Simulation summary

Sc2W3Ge4 (space group P21/c, #14) / r2SCAN / average Bader charge of Sc: 1.52 e / average Bader charge of W: 0.22 e / average Bader charge of Ge: -0.92 e
Y2H2IBr3 (space group P3m1, #156) / r2SCAN shifted to the HSE06 gap with spin–orbit coupling / static index of refraction (electronic only): 2.15 / electronic dielectric constant: 4.61 / refractive index at a wavelength of 589 nm: 2.22 / static electronic birefringence: 0.060 / refractive-index anisotropy at 589 nm: 0.076 / Abbe number (νd): 20
CeTi2O5 (space group P-1, #2) / r2SCAN+U / minimum titanium–oxygen bond distance d_min: 1.74 Å / minimum cerium–oxygen bond distance d_min: 2.43 Å
Cs3U2NpS9 (space group P-3m1, #164) / r2SCAN+rVV10 / spontaneous magnetization: 0.027 T
La6CoIn2C (space group R-3, #148) / r2SCAN / total magnetic moment per atom: 0.00 μB per atom
Ag2SbO4 (space group P4122, #91) / r2SCAN / DOS effective mass md* of the conduction band: 7.8 m_0 / conduction band effective density of states Nc at 300 K: 5.5e+20 per cm³ / splitting between the lowest CB and the next like-spin CB: 0.00 eV / hole mass: 2.7 m_0 / mdh*: 3.5 m_0 / effective density of states in the valence band at 300 K: 1.7e+20 per cm³
Mg8Ag6Al (space group R-3, #148) / r2SCAN / width of the hyperbolic region: 0.00 eV / average interband ε₂ between 800 and 2500 nm: 29
Pd8AlSb2 (space group C2/m, #12), 121Sb Mössbauer parameters / r2SCAN / Sb Mössbauer shift δ (w.r.t. InSb): 1.49 mm/s / signed quadrupole coupling constant (QCC) of Sb: -2.66 mm/s / principal component of the electric field gradient at the antimony site: 6.07 ×10²¹ V/m² / asymmetry parameter of the electric field gradient at Sb: 0.17